Compound  Symmetry  System  Theory  Remark  Result
Cu4O6PbSr  C2/m  -1.5% uniaxial strain along [100]  PBEsol  -  energy relative to the unstrained structure 1.951 meV atom⁻¹; uniaxial stress σ (positive in tension) -3.059 GPa
La3NdTe4Cl4  Pmm2  -  PBEsol  -  total magnetic moment per atom 0.25 μB/atom
NiC2O4  P21/c  -  PBEsol  -  conduction-band effective mass 1.77 m_0
Mg8RhU2  P4/mmm  -  PBEsol  -  theoretical density 5.108 g/cm3; mean distance to the closest neighbouring atom 2.963 Å; a-axis length 4.523 Å; c lattice constant 12.29 Å; mean first-shell distance ⟨R⟩ for the Mg site 3.174 Å
Bi2Ge2S5  -  sheet  revTPSS  -  conduction band minimum below the vacuum level 5.18 eV
Rb2O8IBr  I-4m2  at 10 GPa  HSEsol  -  calculated direct band gap 4.643 eV
AlRbS2  P4_2/m  -  PBEsol  -  extinction coefficient k at 193 nm 1.228
Fe2Si2U  I4/mmm  +2.25% biaxial strain in the (001) plane, other dimensions held  PBEsol+SOC  -  total magnetic moment per atom 0.10 μB/atom
PdSb2U  P4/nmm  +1% biaxial strain in the (001) plane  LDA  -  density of states N(E) averaged over approximately EF ± 0.4 eV 1.881 states/eV per atom; largest atomic spin magnetic moment 1.744 Bohr magnetons
NiOs2PdSn4Ta4  I-4  +3% biaxial strain in the (001) plane  PBEsol  doubtful  conduction-band effective mass 0.75 m_0
Ba2Ni3P8Pd  P-4m2  -  r2SCAN  -  mean atomic volume 18.1 A^3/atom
ordered CaSb1.5As0.5P  P1  on the lattice of Ba2Sb3AsP2  HSE06  doubtful: the result may have an error that comes from the set-up or the analysis  mean first-shell distance ⟨R⟩ for the Ca site 3.690 Å
Co2Ni3Pd2  Cm  +4.5% shear strain between [010] and [100]  OFR2  -  density of states N(E) averaged over approximately EF ± 0.2 eV 1.051 states/eV per atom; spin polarization near the Fermi level -75.24 %; largest atomic spin magnetic moment 1.895 Bohr magnetons
Cd5HgS3Se3  P3m1  -  r2SCAN  -  mean atomic volume 27.3 A^3/atom
ordered LiGaSe1.5Te0.5  C2  -  HSE06  -  calculated direct band gap 2.938 eV; reciprocal of the direction-averaged inverse hole effective mass 0.456 m_0
Au4FeV  Cmmm  -  PBEsol+SOC  doubtful  calculated electronic band gap 0.00 eV
ordered Mg0.6Zn0.3Hg0.1S0.2Te0.8  Cm  -2% biaxial strain in the (100) plane  HSE06  -  calculated electronic band gap 1.29 eV
Al2NZr  Cmmm  -  PBEsol  without LO-TO splitting  ω_max(Γ) 531 cm⁻¹
FeGaMnTi  P-43m  -  MACE-MPA-0 (machine-learned potential)  -  bulk modulus 135 GPa
Rh3Ni3Ru2Al8  P4mm  -  HSE06  -  density of states N(E) averaged over approximately EF ± 0.4 eV 0.215 states/eV per atom
Cl2P  P-1  -  GLLB-SC  -  reciprocal of the direction-averaged inverse hole effective mass 1.461 m_0
BiO3Ru  Pm-3m  on the lattice of CrBiO3  N12  -  density of states N(E) averaged over approximately EF ± 0.4 eV 0.755 states/eV per atom
CrMnSe4  C2/m  -  rVV10  -  heat of formation -0.44 eV atom⁻¹
GeInMg2Sr  I4mm  at 4.5 GPa  r2SCAN  -  density of states N(E) averaged over approximately EF ± 0.2 eV 0.222 states/eV per atom